CoPtCu10 (C2/m) by HSE06 hybrid DFT -> average DOS within approximately ±0.4 eV of the Fermi level 0.232 states/eV per atom, spin polarization ratio near the Fermi energy -4.28 %, largest single-site spin moment (m_max) 2.013 μ_B, enthalpy of mixing ΔH_mix from the Cmmm end members PtCu₅ and CoCu₅ -2.872 meV per atom
Ba3Sc2O7 (I4/mmm) by HSE06 hybrid DFT -> average DOS within approximately ±0.4 eV of the Fermi level 0.710 states/eV per atom